First-principles data

a (1 1 0)-oriented ZnMgS2 surface (space group Pmn2_1, No. 31) (t_film = 10.1 Å) was studied in PET-OMAD-S (machine-learned potential), where its surface formation energy equals 0.49 J m⁻².